c-Si (Fd-3m) at a substitutional Se doping level of 3.9×10²⁰ cm⁻³ (atomic fraction 0.781%), periodic dopants in charge state q = 0, undoped lattice parameters from r2SCAN, w/o SOC / HSE06 on r²SCAN geometries (remark: not checked against measurements; its carriers are neither clearly free nor bound) / calculated gap between the doped cell's filled and empty bands (at the sampled k-points) 0.157 eV
R3m InGaZnO4 with 11.1% of the In atoms replaced by P (1.4×10²¹ cm⁻³), crystalline, Ga and Zn in distinct layers, ordered neutral dopants, lattice constants fixed at pristine r2SCAN values, dopant site symmetry m, SOC neglected / LAK on r²SCAN geometries (remark: not checked against measurements; another form is close in energy, and other methods may prefer it) / calculated gap between the doped cell's filled and empty bands (at the sampled k-points) 1.144 eV
α-Ga2O3 (R-3c) with Mo on 6.25% of the Ga sites (2.6×10²¹ cm⁻³), periodic array of neutral dopants, at the undoped r2SCAN lattice, no spin-orbit coupling / LAK on r²SCAN geometries (remark: not checked against measurements; other states lie between the host-like edges) / calculated gap between the doped cell's filled and empty bands (at the sampled k-points) 1.238 eV
c-Ge (Fd-3m) at a substitutional Se doping level of 6.8×10²⁰ cm⁻³ (atomic fraction 1.56%), neutral dopants in a periodic supercell, undoped r2SCAN lattice parameters, without SOC, CBM taken at L / HSE06 on r²SCAN geometries (remark: not checked against measurements; a negative gap means that bands overlap; its carriers are neither clearly free nor bound) / calculated gap between the doped cell's filled and empty bands (at the sampled k-points) -0.018 eV
F-43m InP host with carbon incorporated at 1.56% of the indium lattice positions (3.1×10²⁰ cm⁻³), supercell with periodic neutral dopants, lattice constants from r2SCAN+rVV10 for the undoped host, 3m site, no spin-orbit / LAK on r²SCAN geometries (remark: not checked against measurements; another form is close in energy, and other methods may prefer it) / calculated gap between the doped cell's filled and empty bands (at the sampled k-points) 0.887 eV